Computed values

| Crystal | Space group | System | Method | Remark | Result |
|---|---|---|---|---|---|
| amorphous Al2O3 between TaN(001) electrodes | - | Al atom (bonded to 5 O at 1.84 to 2.15 Å and 1 N at 2.00 Å; 1.9 Å into the amorphous Al2O3 from the electrode's outer plane) in a stack | LAK ΔSCF on r2SCAN geometries | atoms' shifts narrowly missed their lab check; one small model of the interface; the stack has a lower, rebuilt form; the shift's zero is unsure by a few tenths of an eV; the frozen core made Al's shifts 12% off in test molecules | core-level Al 2p binding-energy shift (relative to the mean line 3 to 5.5 Å from the metal in the amorphous Al2O3) -0.89 eV |
| amorphous Al2O3 film between (110)-oriented molybdenum electrodes | - | Al atom (bonded to 2 O at 1.88 Å and 4 Mo at 2.66 to 3.09 Å; 2.2 Å into the amorphous Al2O3 from the electrode's outer plane) in a stack | r2SCAN ΔSCF | atoms' shifts narrowly missed their lab check; one small model of the interface; the stack has a lower, rebuilt form; the shift's zero is unsure by a few tenths of an eV; the frozen core made Al's shifts 12% off in test molecules | core-level Al 2p binding-energy shift (relative to the mean line 3 to 5.5 Å from the metal in the amorphous Al2O3) -1.52 eV |
| 4H-SiC | P63mc | Al on Si's site next to interstitial O, 4H polytype, charge +1, on the Si site with 4 C at 1.88 to 1.89 Å and the C site with 4 Si at 1.88 to 1.90 Å, atom: Al with 1 O at 1.91 Å and 3 C at 1.91 to 1.97 Å, part of the defect | HSE06 ΔSCF on r2SCAN geometries | such values missed their lab check, which had only other elements | core-level Al 2p binding-energy shift (relative to Al on Si's site at charge -1) 1.85 eV |
| wurtzite aluminum nitride | - | Ga–vacancy complex (GaAl–VN), charge +3, atom: Al with 4 N at 1.83 to 2.20 Å and 3 Al at 2.64 Å, 2.6 Å from the defect | r2SCAN ΔSCF | such values missed their lab check, which had only other elements | core-level Al 2p binding-energy shift (relative to the perfect crystal) 1.72 eV; initial-state part of the Al 2p shift (relative to the perfect crystal) 1.71 eV; final-state (screening) part of the Al 2p shift (relative to the perfect crystal) 0.01 eV |
| all-amorphous HfO2-on-Al2O3 stack | - | Al atom (bonded to 1 H at 1.64 Å and 3 O at 1.74 to 1.78 Å; bonded to the added H; 0.2 Å into the amorphous Al2O3 from the interface) at an O vacancy with added H (charge -1; 0.3 Å into the amorphous HfO2 from the interface) in a stack | PBEsol ΔSCF on HSE06 geometries | atoms' shifts narrowly missed their lab check; one small model of the interface; includes a wider rearrangement of the stack; the frozen core made Al's shifts 12% off in test molecules | core-level Al 2p binding-energy shift (relative to the mean line inside the amorphous Al2O3 without the defect) -0.38 eV; initial-state part of the Al 2p shift (relative to the mean line inside the amorphous Al2O3 without the defect) 0.04 eV; final-state (screening) part of the Al 2p shift (relative to the mean line inside the amorphous Al2O3 without the defect) -0.42 eV |
| all-amorphous Al2O3-on-InGaZn4O7 stack | - | Al atom (bonded to 5 O at 1.75 to 2.01 Å; 3.0 Å from the defect's centre; 3.1 Å into the amorphous Al2O3 from the interface) at an O vacancy with added S (charge +6; 0.9 Å into the amorphous Al2O3 from the interface) in a stack | HSE06 ΔSCF | atoms' shifts narrowly missed their lab check; one small model of the interface; includes a wider rearrangement of the stack; an unsure alignment; atoms move off their sites; the passivant doesn't stay bonded at the defect; the frozen core made Al's shifts 12% off in test molecules | core-level Al 2p binding-energy shift (relative to the mean line inside the amorphous Al2O3 without the defect) 1.67 eV |
| Al2O3 layer on the (0001) surface of GaN | - | Al atom (bonded to 5 O at 1.81 to 1.92 Å; 2.3 Å from the defect's centre; 4.4 Å into the amorphous Al2O3 from the interface at the Ga face (0001) of GaN) at interstitial H (charge +1; 5.3 Å into the amorphous Al2O3 from the interface at the N face (000-1) of GaN) in a stack | r2SCAN ΔSCF on HSE06 geometries | atoms' shifts narrowly missed their lab check; one small model of the interface; the glass has partly ordered; includes a wider rearrangement of the stack; the frozen core made Al's shifts 12% off in test molecules | core-level Al 2p binding-energy shift (relative to the same atom without the defect) 0.15 eV |
| rhombohedral LAO | - | oxygen divacancy (VO–VO), charge +2, atom: Al with 5 O at 1.80 to 1.87 Å, 2.0 Å from the defect | HSE06 ΔSCF on r2SCAN geometries | such values missed their lab check, which had only other elements | core-level Al 2p binding-energy shift (relative to the perfect crystal) 0.14 eV |
| all-amorphous Al2O3-on-InGaZnO4 stack | - | Al atom (bonded to 3 O at 1.72 to 1.87 Å and 1 N at 1.82 Å; bonded to the added N; 2.0 Å into the amorphous Al2O3 from the interface) at an O vacancy with added N (charge -1; 1.8 Å into the amorphous Al2O3 from the interface) in a stack | r2SCAN ΔSCF on HSE06 geometries | atoms' shifts narrowly missed their lab check; one small model of the interface; the frozen core made Al's shifts 12% off in test molecules | core-level Al 2p binding-energy shift (relative to the same atom without the defect) -1.08 eV |
| Al2O3/Si(001) | - | Al atom (bonded to 5 O at 1.75 to 1.98 Å; 2.5 Å from the defect's centre; 2.0 Å into the amorphous Al2O3 from the interface) at an O vacancy with added 2 H (charge +2; 1.0 Å into the amorphous Al2O3 from the interface) in a stack | PBEsol ΔSCF on HSE06 geometries | atoms' shifts narrowly missed their lab check; one small model of the interface; includes a wider rearrangement of the stack; the passivant doesn't stay bonded at the defect; the frozen core made Al's shifts 12% off in test molecules | core-level Al 2p binding-energy shift (relative to the same atom without the defect) 0.29 eV; initial-state part of the Al 2p shift (relative to the same atom without the defect) 0.40 eV; final-state (screening) part of the Al 2p shift (relative to the same atom without the defect) -0.11 eV |
| baddeleyite-type hafnia | - | Al–Lu complex (AlHf–LuHf), charge -2, atom: Al with 6 O at 1.86 to 2.11 Å, part of the defect | PBEsol ΔSCF on r2SCAN geometries | such values missed their lab check, which had only other elements | core-level Al 2p binding-energy shift (relative to Al on Hf's site at charge -1) -0.35 eV |
| ordered Hf0.5Zr0.5O2 | Pc, monoclinic | Al–Ta complex (AlZr–TaHf), polar orthorhombic phase, Hf and Zr in alternate (001) planes, charge -2, atom: Al with 6 O at 1.90 to 2.03 Å, part of the defect | HSE06 ΔSCF on r2SCAN geometries | such values missed their lab check, which had only other elements | core-level Al 2p binding-energy shift (relative to Al on Hf's site at charge -1) -0.27 eV |
| Al2O3 on the As-terminated GaAs(001) surface | - | Al atom (bonded to 4 O at 1.79 to 1.91 Å and 1 Cl at 2.32 Å; bonded to the added Cl; 2.1 Å into the amorphous Al2O3 from the interface) at an As dangling bond (backed by two Ga) with added Cl (charge 0; 0.5 Å into the GaAs from the interface) in a stack | r2SCAN ΔSCF on HSE06 geometries | atoms' shifts narrowly missed their lab check; one small model of the interface; the passivant doesn't stay bonded at the defect; the defect has rebonded away from its first site; the frozen core made Al's shifts 12% off in test molecules | core-level Al 2p binding-energy shift (relative to the mean line inside the amorphous Al2O3 without the defect) -0.14 eV |
| all-amorphous Al2O3-on-SiO2 stack | - | Al atom (bonded to 4 O at 1.75 to 1.84 Å; 3.0 Å from the defect's centre; 5.4 Å into the amorphous Al2O3 from the interface) at an O vacancy (charge +2; 5.2 Å into the amorphous Al2O3 from the interface) in a stack | r2SCAN ΔSCF on HSE06 geometries | atoms' shifts narrowly missed their lab check; one small model of the interface; includes a wider rearrangement of the stack; the frozen core made Al's shifts 12% off in test molecules | core-level Al 2p binding-energy shift (relative to the mean line inside the amorphous Al2O3 without the defect) 0.87 eV |
| heterostructure of Al2O3 on 4H-SiC with (0001) substrate orientation | - | Al atom (bonded to 3 O at 1.77 to 2.17 Å and 1 C at 1.91 Å; 2.1 Å from the defect's centre; 0.9 Å into the amorphous Al2O3 from the interface at the C face (000-1) of 4H-SiC) at an O vacancy (charge +2; 1.8 Å into the amorphous Al2O3 from the interface at the C face (000-1) of 4H-SiC) in a stack | r2SCAN ΔSCF on HSE06 geometries | atoms' shifts narrowly missed their lab check; one small model of the interface; includes a wider rearrangement of the stack; atoms move off their sites; the frozen core made Al's shifts 12% off in test molecules | core-level Al 2p binding-energy shift (relative to the same atom without the defect) 1.15 eV |
| wurtzite gallium nitride | P6_3mc, hexagonal | Al–Ge complex (AlGa–GeGa), charge +1, atom: Al with 4 N at 1.88 to 1.94 Å, part of the defect | HSE06 ΔSCF on r2SCAN geometries | such values missed their lab check, which had only other elements | core-level Al 2p binding-energy shift (relative to Al on Ga's site at charge 0) 0.51 eV |